Simulation summary

isolated Pt adatom on 1 ML pseudomorphic Ru/Pt(111) by transition-state theory on PBEsol (remark: not checked against measurements; the added element's arrangement is assumed) => jump rate per path along the easiest diffusion direction at 25 °C 3900 s⁻¹, jump rate per path along the easiest diffusion direction at 100 °C 230000 s⁻¹, jump rate per path along the easiest diffusion direction at 250 °C 2.3e+07 s⁻¹, jump rate per path along the easiest diffusion direction at 400 °C 3.1e+08 s⁻¹
B monomer on Zn(0001) by transition-state theory on RPBE (remark: the same calculation in r2SCAN+rVV10 missed its lab check on barriers; the adatom is metastable, as it's lower once it enters or rearranges the surface; the adatom is partly embedded, or the surface buckles under it; the prefactor is assumed, and may be tenfold off) => jump rate per path along the easiest diffusion direction at 25 °C 1.3e+06 s⁻¹, jump rate per path along the easiest diffusion direction at 100 °C 3.5e+07 s⁻¹, jump rate per path along the easiest diffusion direction at 250 °C 1.7e+09 s⁻¹, jump rate per path along the easiest diffusion direction at 400 °C 1.5e+10 s⁻¹
isolated Ir adatom on Ag(111) under 3% biaxial compressive strain by transition-state theory on PBEsol with r2SCAN+rVV10's prefactor (remark: not checked against measurements; functionals disagree on its spin) => jump rate per path along the easiest diffusion direction at 25 °C 3.6e+10 s⁻¹
a single Ti adatom on Ru(0001) under 3% of biaxial compression by transition-state theory on r2SCAN+rVV10 (remark: not checked against measurements) => jump rate per path along the easiest diffusion direction at 25 °C 1.9e+06 s⁻¹, jump rate per path along the easiest diffusion direction at 100 °C 3.5e+07 s⁻¹, jump rate per path along the easiest diffusion direction at 250 °C 9.4e+08 s⁻¹, jump rate per path along the easiest diffusion direction at 400 °C 5.8e+09 s⁻¹